DFT results

amorphous InGaZnO4 of low density (5.53 g/cm³), In atom (neighbours O at 2.15, 2.20, 2.23, 2.24 and 2.27 Å; H at 1.93 Å; nearest metal In at 3.15 Å; 1.93 Å from the defect) at interstitial H (charge -1; as H on metal; nearest metals In at 1.9 Å, In at 2.0 Å, In at 3.6 Å, In at 3.7 Å and In at 3.7 Å) by LAK on r2SCAN geometries (remark: such values missed their lab check, which had only other elements; a learned potential made the glass; usually not the lowest form at this charge) -> quadrupole coupling C_Q of ¹¹⁵In -125 MHz, field-gradient asymmetry η 0.60
reaction Ru(tmm)(CO)3* → Ru(tmm)(CO)2* + CO* on Ru(10-15), tmm: trimethylenemethane by harmonic transition-state theory on r2SCAN+rVV10//rev-vdW-DF2 (remark: the same calculation in rev-vdW-DF2 missed its lab check on barriers; an earlier saddle may be higher; it probably has a faster way to split; the saddle is mainly another motion than the bond's breaking) -> log10 of the forward rate constant in s⁻¹ (200 °C) 11.6, log10 of the forward rate constant in s⁻¹ (300 °C) 11.8, log10 of the forward rate constant in s⁻¹ (400 °C) 11.9, log10 of the backward rate constant in s⁻¹ (300 °C, per site at unit coverages) 1.8, log10 of the reaction probability per collision from the gas (300 °C) 0.0
quartz (silica) (space group P3₂21), Nᵢ center, spin-polarized, total moment 0 μB at charge state -1 and 1 μB at charge state -2, not the lowest-energy structure but a metastable one at charge state -1 by r2SCAN + one-dimensional multiphonon theory with HSE06 coupling (remark: a lower electronic state was found; one charge is never the lowest (negative U); one vibration describes it poorly; from an extrapolated curve; other routes probably dominate; such values missed their lab check badly, and real capture can be far faster) -> direct multiphonon capture cross-section at 300 K (hole capture at charge -2) 2e-24 cm²
amorphous HfO₂ on an amorphous InGaZn₄O₇ substrate, Hf atom (bonded to 6 O at 1.98 to 2.20 Å; 1.7 Å into the amorphous HfO2 from the interface) in a stack by hybrid DFT (HSE06) (remark: one small model of the interface) -> intrinsic-atomic-orbital (IAO) charge of Hf (ground state) 1.54 e
gaseous PhNO2⁺, doublet, cation of: nitrobenzene by ωB97X-D3(BJ) -> Hirshfeld charge on each O atom -0.14 e, Hirshfeld charge on the N atom 0.23 e, Hirshfeld charge on the C atom that bears no H 0.05 e, least positive Hirshfeld charge on one CH group 0.11 e, most positive Hirshfeld charge on one CH group 0.22 e, Hirshfeld spin population on each O atom 0.00
Mo3Si (space group Pm-3n), antisite disorder, long-range order parameter 0.89, where 1 is ordered and 0 random by r2SCAN on PBEsol geometries -> density of states at the Fermi level 0.49 states/(eV atom), energy above the perfect crystal 0.074 eV/atom
amorphous indium gallium zinc oxide with an atomic ratio of In:Ga:Zn = 10:1:1, O atom (bonded to 2 In and 1 Ga; to 2 In, 1 Ga and 1 Zn without the defect; 3.13 Å from the defect) at an O vacancy (charge +2; the missing O was bonded to 3 In; nearest metals In at 2.4 Å, In at 2.6 Å, In at 2.9 Å, In at 2.9 Å and Zn at 3.2 Å) by DFT (r2SCAN) (remark: such values missed their lab check; a learned potential made the glass; the sign means little, as η is near 1) -> quadrupole coupling C_Q of ¹⁷O 4.50 MHz, field-gradient asymmetry η 0.94
bare TiN(100), reaction [C4H9S]* + Ru(C6H6)(chd) → [C4H9S]Ru(C6H6)* + chd (Ru(C6H6)(chd) = (benzene)(1,3-cyclohexadiene)ruthenium) at a full inhibitor layer of butanethiol (bound by BuSH → C4H9S* + ½ H2; 5.6 per nm²), 1.78 nm² cell, gas at 10 Pa by transition-state theory on r2SCAN+rVV10 (remark: not checked against measurements; from a constrained structure, not a true saddle; its electronic state is in doubt; the reference layer relaxed to a lower form; with estimated vibrations) -> Arrhenius activation energy of the reaction from the adsorbed state (250 °C) 5.61 eV, log10 of the prefactor of the reaction from the adsorbed state in s⁻¹ (250 °C) 13.0, log10 of the rate constant of the reaction from the adsorbed state in s⁻¹ (250 °C) -41.0, log10 of the reaction probability per collision (250 °C) -55.5